Simulation summary

Task: estimate the r2SCAN on r2SCAN+rVV10 geometries result for the reaction P=O + NH3 → P(NH2)-OH of one molecule with one P=O bond in Si28B6P4O75 glass (a borophosphosilicate with Si, B and P in the atomic proportions 14:3:2) (at one 1.46 Å bond picked for a low product, with the attacked P bonded to 4 O, and the double bond's O to 1 P) (remark: not checked against measurements; the glass is a bond-switching model; other bonds change too).
Answer: ΔE(free molecule + empty glass → pre-reaction complex) -1.23 eV

Task: estimate the r2SCAN on r2SCAN+rVV10 geometries result for the reaction Si-O + H2O → Si-OH + H-O of one molecule with one Si-O bond in organosilicate glass (SiCOH) with CH3/Si = 1/3 (Si30C10O55H30 model) (for one 1.64 Å Si–O bond selected for low transition-state energy, attacked Si coordinated by 3 O and 1 C, leaving O by 2 Si, Si–O–Si angle 124°) (remark: not checked against measurements; the glass is a bond-switching model).
Answer: ΔE(free molecule + empty glass → pre-reaction complex) -0.35 eV

Task: estimate the r2SCAN+rVV10 result for the reaction Si-N + CH3OH → Si-OCH3 + H-N of one molecule with one Si-N bond in hydrogenated amorphous silicon carbonitride (SiCN:H) with 39% H (modelled as Si36N22C28H54) (at one 1.76 Å bond picked as typical, with the attacked Si bonded to 4 N, and the leaving N to 1 H and 2 Si at angles of 112° and 113° to the bond) (remark: not checked against measurements; the glass is a bond-switching model).
Answer: ΔE(free molecule + empty glass → pre-reaction complex) -0.67 eV

Q: What does rev-vdW-DF2 on r2SCAN+rVV10 geometries give for the reaction Si-CH3 + HCl → Si-Cl + CH4 of one molecule with one Si-CH3 bond in porous organosilicate glass (SiCOH) with two methyl groups to three Si (modelled as Si27C18O45H54) (at one 1.84 Å bond picked for a low product, with the attacked Si bonded to 3 O and 1 C, and the leaving C to 3 H and 1 Si at angles of 110°, 111° and 111° to the bond) (remark: not checked against measurements; the glass is a bond-switching model)?
A: The ΔE(free molecule + empty glass → pre-reaction complex) is -0.40 eV.

Q: What does PBE0-D3(BJ) on r2SCAN+rVV10 geometries give for the reaction Si-O + H2 → Si-H + H-O of one molecule with one Si-O bond in non-crystalline SiOCN with 11 atom % H (represented by Si40O40N18C10H14) (representative scissile bond of 1.62 Å, attacked Si center bearing 3 O and 1 N, departing O 2-fold coordinated by Si with a bond angle of 120°) (remark: not checked against measurements; the glass is a bond-switching model)?
A: The ΔE(free molecule + empty glass → pre-reaction complex) is -0.13 eV.

Q: What does rev-vdW-DF2 on r2SCAN+rVV10 geometries give for the reaction Si-C + NH3 → Si-NH2 + H-C of one molecule with one Si-C bond in hydrogenated amorphous SiC with 42 atomic percent hydrogen (simulated as Si40C44H60) (at one 1.91 Å bond picked for a low transition state and for a low product, with the attacked Si bonded to 1 H and 3 C, and the leaving C to 1 H and 3 Si at angles of 101°, 103° and 131° to the bond) (remark: not checked against measurements; the glass is a bond-switching model)?
A: The ΔE(free molecule + empty glass → pre-reaction complex) is 0.15 eV.

Q: What does PBE0-D3(BJ) on r2SCAN+rVV10 geometries give for the reaction Si-C + H2 → Si-H + H-C of one molecule with one Si-C bond in non-crystalline SiBCN with 8 atom % H (represented by Si28B24N54C8H10) (representative scissile bond of 1.96 Å, attacked Si center bearing 3 N and 1 C, departing C bearing 1 B and 3 Si, angled 80°, 108° and 134° from that bond) (remark: not checked against measurements; the glass is a bond-switching model; this glass's gap and easiest reactions may be those of defects)?
A: The ΔE(free molecule + empty glass → pre-reaction complex) is 2.40 eV.

Q: What does r2SCAN+rVV10 give for the reaction P-O + NH3 → P-NH2 + H-O of one molecule with one P-O bond in phosphosilicate glass with one P to eight Si (modelled as Si32P4O74) (at one 1.55 Å bond picked as typical, with the attacked P bonded to 4 O, and the leaving O to 1 P and 1 Si at an angle of 147° to the bond) (remark: not checked against measurements; the glass is a bond-switching model)?
A: The ΔE(free molecule + empty glass → pre-reaction complex) is -0.40 eV.

Q: What does r2SCAN+rVV10 give for the reaction Si-O + H2O → Si-OH + H-O of one molecule with one Si-O bond in amorphous Hf2Si2O5N2 (at one 1.64 Å bond picked for a low transition state, with the attacked Si bonded to 3 O and 1 N, and the leaving O to 1 Si and 2 Hf at angles of 90° and 138° to the bond) (remark: not checked against measurements; a learned potential made the glass; other bonds change too; the search is unsure in glasses with a metal)?
A: The ΔE(free molecule + empty glass → pre-reaction complex) is -0.89 eV.

Task: estimate the r2SCAN+rVV10 result for the reaction Si-O + HF → Si-F + H-O of one molecule with one Si-O bond in organosilicate glass (SiCOH) with one methyl group to each Si (modelled as Si22C22O33H66) (at one 1.63 Å bond picked for a low product, with the attacked Si bonded to 3 O and 1 C, and the leaving O to 2 Si at an angle of 135° to the bond) (remark: not checked against measurements; the glass is a bond-switching model).
Answer: ΔE(free molecule + empty glass → pre-reaction complex) -0.27 eV